DFT results

* monoclinic Ba2Pt2Ge (C2/c): DFT (r2SCAN) optical reflectivity R at 450 nm 43 %, optical reflectivity R at 550 nm 51 %, optical reflectivity R at 633 nm 51 %, optical reflectivity R at 650 nm 51 %